DFT results

[r²SCAN] In3 Ni1 Sc4 (space group P4/mmm), ferromagnetic: atomic volume = 20.7 Å3/atom
[GGA-PBEsol] La2TiZnAs2O2 (space group P-4m2): near-Fermi-level density of states (DOS, window half-width ≈ 0.2 eV) = 0.531 states/eV per atom, Hill-averaged shear modulus GH = 44.47 GPa, Hill-averaged Young's modulus = 113.4 GPa, stiffness matrix element C11 = 163.5 GPa, stiffness matrix element C12 = 57.38 GPa, stiffness matrix element C13 = 54.38 GPa
[r²SCAN] ordered Mg0.5Cd0.5S (space group P4/mmm), cell parameters taken from MgCdSe2: Hill-averaged shear modulus GH = 26.97 GPa, Hill-averaged Young's modulus = 66.82 GPa, stiffness matrix element C11 = 89.06 GPa, stiffness matrix element C12 = 6.02 GPa, stiffness matrix element C13 = 33.08 GPa
[optB88-vdW] Al1 Ga1 Ni2 Sn1 (space group P2/m) (remark: doubtful: it includes the strain energy of another functional's geometry): enthalpy of formation = -0.34 eV atom⁻¹
[PET-OMAD-S (machine-learned potential)] Ir5 Ni1 (space group Cmmm), +2% equibiaxial strain in (001): energy relative to the unstrained structure = 18.68 meV atom⁻¹, mean in-plane stress σ∥ (positive = tensile) = 10.75 GPa
[LDA] CoPdNi2Si4 (space group Pm): near-Fermi-level density of states (DOS, window half-width ≈ 0.2 eV) = 0.266 states/eV per atom
[r2SCAN+rVV10] Br1 Ge1 I1 (space group C2/m): mass density = 4.697 g/cm3, average nearest-neighbour interatomic distance = 2.759 Å, a = 13.73 Å, b-axis lattice constant = 4.131 Å, length of lattice vector c = 7.124 Å, conventional unit-cell parameter β = 102.1 deg
[HSE06] argyrodite Li6PO5Cl: atomic volume = 10.6 Å3/atom